Computed values

| Compound | Case | Method | Remark | Enthalpy of the doublet transition state relative to the separated reactants at 298 K [kJ/mol] |
|---|---|---|---|---|
| gas-phase silylation Co(EtCp)2 + SiH4 → Co(EtCp)(SiH3) + EtCpH | EtCpH: 1-ethylcyclopentadiene | ωB97M-V//ωB97X-D3(BJ) | not checked against measurements; the saddle lies below the separated products; part of the path wasn't followed, so the barrier may be higher | 137.5 |